fluorinated monoclinic HfO2(001), with 7.6 bridging F per nm², N atom (bonded to N) of intact adsorbed N2O, coverage 0.95 per nm² by r2SCAN ΔSCF on r2SCAN+rVV10 geometries (remark: not checked against measurements; one of several forms of this termination; the surface is metastable, as it has a lower form; less sure, as electrons probably drifted into a level that the hole pulls down) → ΔBE(N 1s) vs. N bonded to N in N2O(g) -0.41 eV, final-state term of the N 1s CLS (ref. N bound to N in gas-phase N2O) -1.76 eV
monoclinic ZrO2 (space group P21/c), complex of hafnium on the zirconium site and nitrogen on the oxygen site, charge -1, on the O site with 4 Zr at 2.15 to 2.27 Å, atom: N with 3 Zr at 2.12 to 2.19 Å, 1 Hf at 2.18 Å and 4 O at 2.60 to 2.72 Å, part of the defect by r2SCAN ΔSCF (remark: such values missed their lab check) → N 1s XPS chemical shift vs. N on the O site (q = -1) 0.00 eV, initial-state contribution to the N 1s core-level shift relative to substitutional N on the O site in charge state -1 -0.04 eV, final-state component of the N 1s CLS (vs. N_O with q = -1) 0.04 eV
hydroxylated alpha-phase Al2O3 (0001) with 15.3 × 10¹⁴ bridging OH groups per cm², N atom (in C4H13N2Si; bonded to 2 C and Si; accepting an H bond from O; one of 2 alike) of the adsorbed product of the step O-H* + SiH(NMe2)3 → O-SiH(NMe2)2* + HNMe2, adsorption density 0.73 nm⁻² by r2SCAN ΔSCF on r2SCAN+rVV10 geometries (remark: not checked against measurements; the product may have lower forms) → ΔEB(N 1s) relative to gas-phase 3DMAS (N bound to 2 C and Si) -0.78 eV, initial-state contribution to the N 1s core-level shift relative to N bonded to 2 C and Si in gas-phase SiH(NMe2)3 0.04 eV
bare Pt(111), N atom (bonded to 2 H and C) of intact adsorbed aniline, coverage 0.94 per nm² by r2SCAN ΔSCF on r2SCAN+rVV10 geometries (remark: not checked against measurements) → core-level N 1s binding-energy shift (relative to N bonded to 2 H and C in gaseous aniline, after adding the adsorbate-free surface's work function) -0.16 eV, initial-state part of the N 1s shift (relative to N bonded to 2 H and C in gaseous aniline, after adding the adsorbate-free surface's work function) 2.52 eV, final-state (screening) part of the N 1s shift (relative to N bonded to 2 H and C in gaseous aniline, after adding the adsorbate-free surface's work function) -2.68 eV
Si2N2O (space group Cmc21), C on N's site next to a vacancy of N, charge +2, atom: N with 4 Si at 1.79 to 2.04 Å, 4.5 Å from the defect by HSE06 ΔSCF on r2SCAN geometries (remark: such values missed their lab check) → N 1s core-level shift relative to the perfect crystal 2.26 eV
a-Si3N4 terminated by F (4.3 nm⁻²) and NH (4.3 nm⁻²), N atom (bonded to H and 2 C, and to Si of the surface; donating an H bond to N) of intact adsorbed HNMe2, adsorption density 0.86 nm⁻² by HSE06 ΔSCF on r2SCAN+rVV10 geometries (remark: not checked against measurements; one small patch, and a learned potential made the glass; the surface is metastable, as it has a lower form) → ΔBE(N 1s) relative to N bonded to H and 2 C in gas-phase HNMe2 0.84 eV
gaseous methylamine (MeNH2), N atom (bonded to 2 H and C), one molecule in free space by CCSD(T) with a fixed core hole on r2SCAN+rVV10 geometries → ΔEB(N 1s) relative to N bound to 3 H in NH3(g) -0.42 eV
Al0.25Ga0.75N(0001)–Al2O3 interface structure, N atom (bonded to 2 Ga at 1.87 to 1.98 Å and 2 Al at 1.92 to 1.94 Å; 3.3 Å from the defect's centre; 4.1 Å into the Al0.25Ga0.75N from the interface at the Ga face (0001) of Al0.25Ga0.75N) at an N vacancy (charge +3; 4.0 Å into the Al0.25Ga0.75N from the interface at the Ga face (0001) of Al0.25Ga0.75N) in a stack by HSE06 ΔSCF (remark: atoms' shifts narrowly missed their lab check; one small model of the interface; the glass has partly ordered) → N 1s core-level shift relative to the same atom in the defect-free structure 1.43 eV
Si3N4 on Si(001), N atom (bonded to 3 Si at 1.77 to 1.81 Å; 1.5 Å from the defect's centre; 1.9 Å into the Si from the interface) at a Si vacancy (charge 0; 2.5 Å into the Si from the interface) in a stack by HSE06 ΔSCF (remark: atoms' shifts narrowly missed their lab check; one small model of the interface; atoms move off their sites; includes this model's interface dipole) → ΔEB(N 1s) referenced to the average line position inside the a-Si3N4 layer without the defect -0.21 eV
wurtzite GaN (space group P63mc), complex of cadmium on the gallium site and oxygen on the nitrogen site, charge 0, atom: N with 3 Ga at 1.89 to 1.90 Å and 1 Cd at 2.16 Å, 2.2 Å from the defect by PBEsol ΔSCF on r2SCAN geometries (remark: such values missed their lab check) → N 1s core-level shift relative to the perfect crystal -0.54 eV
a-SiO2 carrying 2.1 trimethylsilyloxy groups and 2.1 OH per square nanometre, N atom (in C5H9N2, which has no bond to the surface; bonded to 3 C; one of 2 alike) of reacted 1,3-dimethylimidazol-2-ylidene (turned into C5H9N2 (with H from the slab, with no bond to the surface)), adsorption density 0.69 nm⁻² by PBEsol ΔSCF on r2SCAN+rVV10 geometries (remark: not checked against measurements; one small patch, and a learned potential made the glass; the surface is metastable, as it has a lower form; other products may be lower) → N 1s core-level shift vs. N bonded to 3 C in gas-phase 1,3-dimethylimidazol-2-ylidene 1.18 eV
Ge(100)-(2×1), with one OH and one H on each dimer, and every OH on the same side of the row, N atom (in C8H25HfN4; bonded to 2 C and Hf, and to Ge of the surface) of reacted Hf(NMe2)4 (turned into C8H26HfN4O (with H2O from the slab, on Ge and O)), coverage 0.78 per nm² by r2SCAN ΔSCF on r2SCAN+rVV10 geometries (remark: not checked against measurements; other products may be lower) → N 1s XPS peak shift in binding energy, with N bonded to 2 C and one Hf in vapor-phase Hf(NMe2)4 set to zero 0.32 eV, initial-state component of the N 1s XPS chemical shift with respect to N bonded to 2 C and Hf in gaseous tetrakis(dimethylamido)hafnium 2.22 eV, final-state contribution to the N 1s binding energy shift relative to N bonded to 2 C and Hf in gas-phase Hf(NMe2)4 -1.90 eV
GaN(0001)–Al2SiO5 interface structure, N atom (bonded to 1 Ge at 1.81 Å and 3 Ga at 1.98 to 2.13 Å; bonded to the added Ge; 1.5 Å into the GaN from the interface at the Ga face (0001) of GaN) at a Ga dangling bond (backed by three N) with Ge in place of the Ga (charge +2; 1.3 Å into the GaN from the interface at the Ga face (0001) of GaN) in a stack by HSE06 ΔSCF (remark: atoms' shifts narrowly missed their lab check; one small model of the interface) → N 1s core-level shift relative to the same atom in the defect-free structure 2.07 eV
clean (0001) surface of ruthenium, N atom (bonded to 2 C and Hf) of intact adsorbed Hf(NEt2)4, adsorption density 0.63 nm⁻² by r2SCAN ΔSCF on r2SCAN+rVV10 geometries (remark: not checked against measurements; the hole is probably overscreened in this small cell; a charge-transfer final state, so the main line may lie higher) → core-level N 1s binding-energy shift (relative to N bonded to 2 C and Hf in gaseous Hf(NEt2)4, after adding the adsorbate-free surface's work function) 0.30 eV, final-state (screening) part of the N 1s shift (relative to N bonded to 2 C and Hf in gaseous Hf(NEt2)4, after adding the adsorbate-free surface's work function) -1.52 eV
uncovered (111) face of In2O3 in its bixbyite form, N atom (bonded to 2 C and Hf, and to In of the surface; one of 2 alike) of intact adsorbed Hf(NEtMe)4, adsorption density 0.56 nm⁻² by r2SCAN ΔSCF on r2SCAN+rVV10 geometries (remark: not checked against measurements) → nitrogen 1s core-level shift (CLS) from the N site with 2 C and one Hf as nearest neighbours in an isolated Hf(NEtMe)4 molecule 0.71 eV, initial-state N 1s CLS (ref. N bound to 2 C and Hf in TEMAH gas) 1.87 eV, N 1s core-level shift (final-state part only) vs. N bonded to 2 C and Hf in gas-phase tetrakis(ethylmethylamino)hafnium -1.16 eV
SiO2/GaN system (polar GaN orientations), N atom (bonded to 4 Ga at 1.93 to 1.97 Å; 3.9 Å from the defect's centre; 1.4 Å into the GaN from the interface at the Ga face (0001) of GaN) at an O vacancy with added 2 F (charge 0; 0.9 Å into the amorphous SiO2 from the interface at the Ga face (0001) of GaN) in a stack by HSE06 ΔSCF (remark: atoms' shifts narrowly missed their lab check; one small model of the interface) → N 1s XPS peak shift towards higher binding energy from the mean peak position inside defect-free GaN -0.14 eV
h-BN, complex of a nitrogen vacancy and hydrogen in an interstitial position, at the measured lattice, charge 0, atom: N with 3 B at 1.46 to 1.51 Å, 2.4 Å from the defect by r2SCAN ΔSCF (remark: such values missed their lab check) → N 1s core-level shift relative to the perfect crystal 0.15 eV, initial-state N 1s binding-energy shift with respect to the pristine crystal 0.40 eV, screening contribution to the N 1s binding-energy shift with respect to the pristine crystal -0.25 eV
Al0.25Ga0.75N/GaN(0001) with the Al0.25Ga0.75N coherently strained to the substrate, N atom (bonded to 1 H at 1.00 Å and 3 Ga at 1.95 Å; bonded to the added H; 1.2 Å into the Al0.25Ga0.75N from the interface at the Ga face (0001) of GaN) at interstitial H (charge +1; 0.2 Å into the Al0.25Ga0.75N from the interface at the Ga face (0001) of GaN) in a stack by r2SCAN ΔSCF on HSE06 geometries (remark: atoms' shifts narrowly missed their lab check; one small model of the interface; the alloy is an ordered stand-in; includes this model's interface dipole) → N 1s XPS peak shift towards higher binding energy from the mean peak position inside defect-free GaN 1.28 eV
bare Si(100) p(2×2) surface with tilted dimers, N atom (bonded to H, C and Si) of intact adsorbed SiH2(NHtBu)2, adsorption density 0.42 nm⁻² by r2SCAN ΔSCF on r2SCAN+rVV10 geometries (remark: not checked against measurements; at best metastable, as a reacted form is lower) → core-level N 1s binding-energy shift (relative to N bonded to H, C and Si in gaseous SiH2(NHtBu)2) -0.16 eV, initial-state part of the N 1s shift (relative to N bonded to H, C and Si in gaseous SiH2(NHtBu)2) 1.57 eV, final-state (screening) part of the N 1s shift (relative to N bonded to H, C and Si in gaseous SiH2(NHtBu)2) -1.73 eV
clean (100) surface of TiN, surface N atom (bonded to 5 Ti, and to Co of the adsorbate; 0.1 Å below the adsorbate-free surface's top heavy atom) beside intact adsorbed CoCp(CO)2, adsorption density 0.86 nm⁻² by r2SCAN ΔSCF on r2SCAN+rVV10 geometries (remark: its lab check passed, but had no case like this; partly dissociated, with a bond stretched by over 18%) → N 1s binding energy shift relative to the substrate peak 0.05 eV, N 1s core-level shift excluding final-state screening, relative to the same line of the substrate 0.10 eV, final-state contribution to the N 1s core-level shift relative to the substrate peak -0.05 eV
fluorinated ZnO(10-10) (wurtzite) with F at 11.9 per nm², N atom (bonded to 2 C and Si, and to Zn of the surface) of intact adsorbed SiMe2(NMe2)2, adsorption density 0.75 nm⁻² by r2SCAN ΔSCF on r2SCAN+rVV10 geometries (remark: not checked against measurements; the surface is metastable, as it has a lower form; a bond of the surface opens) → N 1s photoemission peak shift on the binding-energy scale, taking N coordinated to 2 C and one Si in vapor-phase SiMe2(NMe2)2 as zero 1.95 eV, N 1s core-level shift in the initial-state approximation, referenced to N bonded to 2 C and Si in gaseous Me2Si(NMe2)2 3.06 eV, core-hole screening component of the N 1s XPS chemical shift (relative to N with 2 C and one Si as bonded neighbors in SiMe2(NMe2)2 vapor) -1.11 eV
clean (111) surface of copper, N atom (bonded to 2 C and Si, and to Cu of the surface) of intact adsorbed trimethyl(pyrrolidino)silane, adsorption density 0.67 nm⁻² by PBEsol ΔSCF on r2SCAN+rVV10 geometries (remark: not checked against measurements) → core-level N 1s binding-energy shift (relative to N bonded to 2 C and Si in gaseous SiMe3(NC4H8), after adding the adsorbate-free surface's work function) 0.07 eV
bare Mo(110), N atom (in C10H24N3W; bonded to 2 C and W) of reacted W(NtBu)2(NMe2)2 (split into C10H24N3W (on Mo) and C2H6N (on Mo)), coverage 0.65 per nm² by PBEsol ΔSCF on r2SCAN+rVV10 geometries (remark: not checked against measurements; other products may be lower) → core-level N 1s binding-energy shift (relative to N bonded to 2 C and W in gaseous W(NtBu)2(NMe2)2, after adding the adsorbate-free surface's work function) -0.13 eV
AlN(10-10) with one OH on each surface Al atom and one H on each surface N atom, N atom (bonded to 2 C and Hf; one of 4 alike) of intact adsorbed Hf(NMe2)4, adsorption density 1.08 nm⁻² by HSE06 ΔSCF on r2SCAN+rVV10 geometries (remark: not checked against measurements; the surface is metastable, as it has a lower form; at best metastable, as a reacted form is lower) → N 1s XPS peak shift in binding energy, with N bonded to 2 C and one Hf in vapor-phase Hf(NMe2)4 set to zero -1.07 eV
o-Hf0.5Zr0.5O2 layer with a TiN(111) electrode on each side, N atom (bonded to 2 Ti at 2.10 to 2.16 Å and 3 Zr at 2.16 to 2.26 Å; 2.4 Å from the defect's centre; 1.3 Å outside the electrode's outer plane that the polarization points towards) at a Ti vacancy (in the electrode's outer plane that the polarization points towards) in a stack by PBEsol ΔSCF on r2SCAN geometries (remark: atoms' shifts narrowly missed their lab check; one small model of the interface; atoms move off their sites; the stack's own moments are left out) → N 1s core-level shift relative to the same atom in the defect-free structure -0.55 eV, initial-state component of the N 1s CLS vs. the same atom in the defect-free cell -0.58 eV, final-state contribution to the N 1s core-level shift relative to the same atom without the defect 0.03 eV
Si3N4/Al0.25Ga0.75N system (polar Al0.25Ga0.75N orientations), N atom (bonded to 3 Si at 1.65 to 1.71 Å; 4.6 Å from the defect's centre; 3.7 Å into the amorphous Si3N4 from the interface at the N face (000-1) of Al0.25Ga0.75N) at an N vacancy (charge -1; 0.8 Å into the Al0.25Ga0.75N from the interface at the N face (000-1) of Al0.25Ga0.75N) in a stack by PBEsol ΔSCF on HSE06 geometries (remark: atoms' shifts narrowly missed their lab check; one small model of the interface) → N 1s core-level shift relative to the same atom in the defect-free structure -0.33 eV, initial-state component of the N 1s CLS vs. the same atom in the defect-free cell -0.32 eV, final-state contribution to the N 1s core-level shift relative to the same atom without the defect -0.01 eV
hydroxylated anatase TiO2(001), with 4.7 terminal OH per nm², N atom (in H3N2; bonded to 2 H and N, and to Ti of the surface; accepting an H bond from O) of the adsorbed product of the step OH* + N2H4 → NHNH2* + H2O, coverage 0.78 per nm² by PBEsol ΔSCF on r2SCAN+rVV10 geometries (remark: not checked against measurements; the real surface's full reconstruction is left out; the product may have lower forms) → N 1s XPS chemical shift referenced to the N atom bonded to N and 2 H in the free N2H4 molecule 0.27 eV
clean (110) surface of RuAl, N atom (bonded to 2 C and Zr, and to Ru of the surface; one of 2 alike) of intact adsorbed ZrCp(NMe2)3, adsorption density 1.00 nm⁻² by RPBE ΔSCF on r2SCAN+rVV10 geometries (remark: not checked against measurements) → core-level N 1s binding-energy shift (relative to N bonded to 2 C and Zr in gaseous ZrCp(NMe2)3, a mean over 3 such atoms, after adding the adsorbate-free surface's work function) 0.53 eV
amorphous Ta2O5 surface with OH at an areal density of 4.7 nm⁻², N atom (in C12H29N3Ta; bonded to 2 C and Ta; one of 2 alike) of the adsorbed product of the step O-H* + Ta(NtBu)(NEt2)3 → O-Ta(NtBu)(NEt2)2* + HNEt2, adsorption density 0.79 nm⁻² by HSE06 ΔSCF on r2SCAN+rVV10 geometries (remark: not checked against measurements; one small patch, and a learned potential made the glass; the surface is metastable, as it has a lower form; the product may have lower forms) → ΔBE N 1s (ref. N bonded to 2 C and Ta in gaseous Ta(NtBu)(NEt2)3) -1.04 eV
adsorbate-free cubic-phase TaN(100) with structural distortion, N atom (bonded to 2 C and W, and to Ta of the surface; one of 2 alike) of intact adsorbed W(NtBu)2(NMe2)2, adsorption density 0.65 nm⁻² by r2SCAN ΔSCF on r2SCAN+rVV10 geometries (remark: not checked against measurements; the thin slab distorts; the surface is metastable, as it has a lower form; the slab is probably too thin, so it may be 0.4 eV off; at best metastable, as a reacted form is lower; a bond of the surface opens) → core-level N 1s binding-energy shift (relative to N bonded to 2 C and W in gaseous W(NtBu)2(NMe2)2, after adding the adsorbate-free surface's work function) -1.01 eV, initial-state part of the N 1s shift (relative to N bonded to 2 C and W in gaseous W(NtBu)2(NMe2)2, after adding the adsorbate-free surface's work function) 0.77 eV, final-state (screening) part of the N 1s shift (relative to N bonded to 2 C and W in gaseous W(NtBu)2(NMe2)2, after adding the adsorbate-free surface's work function) -1.78 eV
clean (0001) surface of cobalt, N atom (bonded to N and C, and to 2 Co of the surface) of intact adsorbed benzotriazole, adsorption density 1.19 nm⁻² by r2SCAN ΔSCF on r2SCAN+rVV10 geometries (remark: not checked against measurements) → core-level N 1s binding-energy shift (relative to N bonded to N and C in gaseous benzotriazole, after adding the adsorbate-free surface's work function) -0.61 eV, initial-state part of the N 1s shift (relative to N bonded to N and C in gaseous benzotriazole, after adding the adsorbate-free surface's work function) 2.78 eV, final-state (screening) part of the N 1s shift (relative to N bonded to N and C in gaseous benzotriazole, after adding the adsorbate-free surface's work function) -3.39 eV
clean (110) surface of tantalum, N atom (in H3N2; bonded to H and N, and to 2 Ta of the surface) of the adsorbed product of the step N2H4 → NHNH2* + H* (N2H4 dissociates at a bond to H), adsorption density 0.81 nm⁻² by PBEsol ΔSCF on r2SCAN+rVV10 geometries (remark: not checked against measurements; the product may have lower forms) → N 1s CLS (reference: N bonded to 2 H and N in N2H4 gas, adsorbate-free surface WF added) -1.78 eV